{"compound": "ordered Cd0.8Zn0.2Se0.8Te0.2", "space_group": "#160", "method": "PBE", "E_form [eV atom⁻¹]": -0.57}
{"compound": "ReSSe", "space_group": "#164", "method": "PBE+rVV10L", "E_form [eV atom⁻¹]": -0.23}
{"compound": "Cd9Lu2Sc", "space_group": "#164", "method": "PBE", "E_form [eV atom⁻¹]": -0.19}
{"compound": "HfMoTe4", "space_group": "#187", "method": "PET-OMat-S (machine-learned potential)", "remark": "doubtful: it includes the strain energy of another functional's geometry", "E_form [eV atom⁻¹]": -0.43}
{"compound": "α-AlCl4Cu", "method": "PBE", "E_form [eV atom⁻¹]": -1.23}
{"compound": "Nb2CSi", "space_group": "Pmmn", "method": "vdW-DF", "remark": "doubtful: it includes the strain energy of another functional's geometry", "E_form [eV atom⁻¹]": -0.33}
{"compound": "HfN2Ru", "space_group": "#164", "method": "PBEsol", "E_form [eV atom⁻¹]": -0.49}
{"compound": "IrNiPd2Si4", "space_group": "#6", "method": "r2SCAN", "remark": "doubtful: it includes the strain energy of another functional's geometry", "E_form [eV atom⁻¹]": -0.55}
{"compound": "C4MgOs2V", "space_group": "#99", "method": "PET-OMAD-S (machine-learned potential)", "E_form [eV atom⁻¹]": 0.67}
{"compound": "CSiTaV", "space_group": "#160", "method": "PBEsol", "E_form [eV atom⁻¹]": -0.46}
{"compound": "Ag4Cd3Sc", "space_group": "#229", "method": "PET-MAD-S 1.6 (machine-learned potential)", "E_form [eV atom⁻¹]": -0.09}
{"compound": "AsB2N", "space_group": "#187", "method": "PET-OMat-S (machine-learned potential)", "remark": "doubtful: it includes the strain energy of another functional's geometry", "E_form [eV atom⁻¹]": 0.70}
{"compound": "Hg5Se2Te3", "space_group": "Cm", "method": "PBEsol", "E_form [eV atom⁻¹]": -0.16}
{"compound": "ordered In0.5Al0.5N", "space_group": "#156", "method": "r2SCAN", "remark": "doubtful: it includes the strain energy of another functional's geometry", "E_form [eV atom⁻¹]": -0.73}
{"compound": "AlN3ScY", "space_group": "#44", "method": "SevenNet-0 (machine-learned potential)", "E_form [eV atom⁻¹]": -1.49}
{"compound": "ScInN2", "space_group": "P3m1", "method": "r2SCAN", "E_form [eV atom⁻¹]": -1.02}
{"compound": "PbSnSTe", "space_group": "Pmm2", "method": "r2SCAN", "E_form [eV atom⁻¹]": -0.40}
{"compound": "Mg5O6Zn", "space_group": "#65", "method": "MACE-MPA-0 (machine-learned potential)", "E_form [eV atom⁻¹]": -2.60}
{"compound": "INPt2", "space_group": "#115", "method": "PET-OMAD-S (machine-learned potential)", "remark": "doubtful: it relaxed to a cell whose proportions differ from the given one's by over 8%", "E_form [eV atom⁻¹]": 0.63}
{"compound": "GeSi2", "space_group": "#156", "method": "PBEsol", "E_form [eV atom⁻¹]": 0.03}
{"compound": "SnWO5", "space_group": "Amm2", "method": "LAK", "remark": "doubtful: it includes the strain energy of another functional's geometry", "E_form [eV atom⁻¹]": -2.05}
{"compound": "Be2HgS2Se", "space_group": "#44", "method": "PW91", "E_form [eV atom⁻¹]": -0.67}
{"compound": "ordered GaP0.2As0.8", "space_group": "#82", "method": "PBE", "remark": "doubtful: it includes the strain energy of another functional's geometry", "E_form [eV atom⁻¹]": -0.33}
{"compound": "ordered HgS0.75Se0.25", "space_group": "#12", "method": "LDA", "remark": "doubtful: it includes the strain energy of another functional's geometry", "E_form [eV atom⁻¹]": -0.15}